First-principles data

BiSb2ScTe6 (R3m, rhombohedral) by LDA -> hole effective mass mh* harmonically averaged over directions 0.130 mₑ
CeO8Zr3 (Amm2, orthorhombic) by rev-vdW-DF2 -> hole effective mass mh* harmonically averaged over directions 1.964 mₑ
GaS, sheet by PBEsol (remark: doubtful) -> hole effective mass mh* harmonically averaged over directions 3.452 mₑ
ScInN2 (Pm) by PBEsol -> hole effective mass mh* harmonically averaged over directions 0.576 mₑ, ΔE relative to the P2/m configuration -11.83 meV atom⁻¹
CsKTeCl6 (F-43m) by vdW-DF-C09 -> hole effective mass mh* harmonically averaged over directions 1.540 mₑ
AlGaInO6Sc (R3, rhombohedral), -3% uniaxial strain along [0001] by PBE (remark: doubtful) -> hole effective mass mh* harmonically averaged over directions 2.148 mₑ
AgSScTe (Pmm2, orthorhombic) by r2SCAN (remark: doubtful: the gap is so narrow that the bands may be inverted) -> hole effective mass mh* harmonically averaged over directions 0.565 mₑ
Al3La2O9Y (P-3m1, trigonal), +0.8% uniaxial strain along [11-20] by PBE -> hole effective mass mh* harmonically averaged over directions 0.865 mₑ, strain energy per atom 0.708 meV atom⁻¹, axial stress under uniaxial loading (tensile positive) 2.593 GPa
S (sulfur) (P3_121, trigonal) by SCAN -> hole effective mass mh* harmonically averaged over directions 1.059 mₑ
BaGeHgSe4 (Ama2, orthorhombic), +1.8% shear strain between [001] and [010] by r2SCAN -> hole effective mass mh* harmonically averaged over directions 0.777 mₑ, strain energy per atom 0.652 meV atom⁻¹, σ_shear 0.373 GPa
tetragonal lanthanum vanadate, +3% biaxial strain in the (100) plane by r2SCAN (remark: doubtful) -> hole effective mass mh* harmonically averaged over directions 1.541 mₑ
BaO6PbZr2 (Cm, monoclinic) by LDA (remark: doubtful) -> hole effective mass mh* harmonically averaged over directions 1.589 mₑ
Ga8SSe7 (P3m1, trigonal), -3.6% biaxial strain in the (0001) plane by PBE+D3(BJ) -> hole effective mass mh* harmonically averaged over directions 0.320 mₑ, average of the two in-plane principal stresses (tension taken as positive) -4.756 GPa
ScAlAs2 (R3m) by PBEsol -> hole effective mass mh* harmonically averaged over directions 0.454 mₑ
Se4SnZr (I-4, tetragonal), +2% biaxial strain in the (001) plane by r2SCAN -> hole effective mass mh* harmonically averaged over directions 0.919 mₑ, strain energy per atom 0.514 meV atom⁻¹, average of the two in-plane principal stresses (tension taken as positive) 0.139 GPa
2H-silicon carbide (P6_3mc, hexagonal), +1.6% biaxial strain in the (10-10) plane, other dimensions held by GFN1-xTB (tight binding) -> hole effective mass mh* harmonically averaged over directions 1.020 mₑ, strain energy per atom 8.914 meV atom⁻¹, average of the two in-plane principal stresses (tension taken as positive) 7.667 GPa [experiment: unstrained SiC (4H, P63mc): hole mass = 1 m_e (300 K)]
Al2AsSb (P-4m2) by PBEsol -> hole effective mass mh* harmonically averaged over directions 0.168 mₑ
Ba2O6TiZr (P4/mmm, tetragonal), at 8 GPa by PW91 (remark: doubtful) -> hole effective mass mh* harmonically averaged over directions 1.182 mₑ
Cd2TiSnO6 (R3), +2% biaxial strain in the (0001) plane by PBEsol (remark: doubtful) -> hole effective mass mh* harmonically averaged over directions 1.453 mₑ
GeN4Si2 (P2_1/m, monoclinic), -0.5% biaxial strain in the (010) plane by PBEsol -> hole effective mass mh* harmonically averaged over directions 1.091 mₑ
Y3InGaN5 (R3m) by LDA -> hole effective mass mh* harmonically averaged over directions 0.659 mₑ
Sr2AlNbO6 (strontium aluminum niobate) (P4/mmm, tetragonal), -1% biaxial strain in the (100) plane by rSCAN (remark: doubtful) -> hole effective mass mh* harmonically averaged over directions 1.268 mₑ
zinc-blende GaAs (F-43m), -1.6% biaxial strain in the (001) plane by GLLB-SC -> hole effective mass mh* harmonically averaged over directions 0.080 mₑ [experiment: unstrained GaAs (F-43m): hole mass = 0.5 m_e (298 K)]
CdMnTe2 (Cm, monoclinic), +1.5% biaxial strain in the (001) plane, other dimensions held by PBE (remark: doubtful) -> hole effective mass mh* harmonically averaged over directions 0.317 mₑ